{"compound": "Ca2MnWO6", "space_group": "P21/c", "method": "r2SCAN", "total magnetic moment per atom [Bohr magnetons per atom]": 0.50}